Calculated properties

Fe2Pd8Sb (C2/m) / PBEsol / polycrystalline P-wave velocity 4.784 km s⁻¹ / transverse wave speed cT in a polycrystalline solid 2.216 km s⁻¹ / Debye temperature ΘD from the average sound velocity 303.9 K
SiGeC2 (Pmn21) / N12 / polycrystalline P-wave velocity 9.182 km s⁻¹ / transverse wave speed cT in a polycrystalline solid 5.561 km s⁻¹ / Debye temperature ΘD from the average sound velocity 814.8 K
irarsite (IrAsS) (No. 198) / HSE06 / polycrystalline P-wave velocity 5.942 km s⁻¹ / transverse wave speed cT in a polycrystalline solid 3.538 km s⁻¹ / Debye temperature ΘD from the average sound velocity 461.8 K
Co4ZrNbGe4 (Cmmm) / PBEsol / polycrystalline P-wave velocity 5.950 km s⁻¹ / transverse wave speed cT in a polycrystalline solid 3.162 km s⁻¹ / Debye temperature ΘD from the average sound velocity 438.1 K
B20 PtAl (No. 198) / PET-OMat-S (machine-learned potential) / polycrystalline P-wave velocity 4.758 km s⁻¹ / transverse wave speed cT in a polycrystalline solid 2.438 km s⁻¹ / Debye temperature ΘD from the average sound velocity 330.9 K
NbCoGe (No. 216) / HSE06 / polycrystalline P-wave velocity 6.565 km s⁻¹ / transverse wave speed cT in a polycrystalline solid 3.715 km s⁻¹ / Debye temperature ΘD from the average sound velocity 499.7 K
Hf6Zn4InPb (No. 139) / PBEsol / polycrystalline P-wave velocity 3.791 km s⁻¹ / transverse wave speed cT in a polycrystalline solid 1.992 km s⁻¹ / Debye temperature ΘD from the average sound velocity 249.5 K
Sr2MgZn (Fm-3m) / SevenNet-0 (machine-learned potential) / polycrystalline P-wave velocity 3.182 km s⁻¹ / transverse wave speed cT in a polycrystalline solid 1.712 km s⁻¹ / Debye temperature ΘD from the average sound velocity 176.7 K
Ba2FeBiO6 (No. 225) / MACE-MPA-0 (machine-learned potential) (remark: not the ground state) / polycrystalline P-wave velocity 5.297 km s⁻¹ / transverse wave speed cT in a polycrystalline solid 2.981 km s⁻¹ / Debye temperature ΘD from the average sound velocity 402.2 K
BeZn3S4 (P-43m) / HSE06 / polycrystalline P-wave velocity 5.988 km s⁻¹ / transverse wave speed cT in a polycrystalline solid 3.295 km s⁻¹ / Debye temperature ΘD from the average sound velocity 414.0 K
Be3ZnCd2Se3Te3 (No. 157) / PBEsol / polycrystalline P-wave velocity 4.147 km s⁻¹ / transverse wave speed cT in a polycrystalline solid 2.220 km s⁻¹ / Debye temperature ΘD from the average sound velocity 255.8 K
Mg2InCuAl3Ge2 (No. 38) / PBEsol+D3(BJ) / polycrystalline P-wave velocity 5.200 km s⁻¹ / transverse wave speed cT in a polycrystalline solid 2.825 km s⁻¹ / Debye temperature ΘD from the average sound velocity 364.1 K